At the r2SCAN+rVV10 level, K2Ba2Te3 (R-3m, No. 166) shows a theoretical lowest direct bandgap of 2.48 eV.